T2-Mo5SiB2 by r2SCAN => mean Bader charge (Mo) 0.54 e, mean Bader charge (Si) -0.79 e, mean Bader charge (B) -0.95 e
C20H12Cd3N14S6 (space group P-1) by r2SCAN+rVV10 => mean Bader charge (Cd) 1.27 e, mean Bader charge (C) 0.54 e, mean Bader charge (N) -1.22 e, mean Bader charge (H) 0.13 e, mean Bader charge (S) 0.17 e
RbFr4Br5 (space group Immm) by r2SCAN+rVV10 => mean Bader charge (Fr) 0.84 e, mean Bader charge (Rb) 0.85 e, mean Bader charge (Br) -0.84 e
IrOsRbP2 (space group I-4m2) by r2SCAN => mean Bader charge (Rb) 0.80 e, mean Bader charge (Os) -0.03 e, mean Bader charge (Ir) -0.37 e, mean Bader charge (P) -0.20 e
Ti2NbZnN (space group P4/mmm) by r2SCAN => mean Bader charge (Ti) 1.19 e, mean Bader charge (Nb) 0.72 e, mean Bader charge (Zn) -1.11 e, mean Bader charge (N) -1.99 e
Ir3MnRb2O12 (space group R-3m) by r2SCAN => mean Bader charge (Rb) 0.91 e, mean Bader charge (Mn) 2.03 e, mean Bader charge (Ir) 2.31 e, mean Bader charge (O) -0.90 e
Ag3Pt (space group P-6m2) by r2SCAN => mean Bader charge (Pt) -0.25 e, mean Bader charge (Ag) 0.08 e
Ba2OS (space group Cmc21) by r2SCAN+rVV10 => mean Bader charge (Ba) 1.45 e, mean Bader charge (O) -1.47 e, mean Bader charge (S) -1.44 e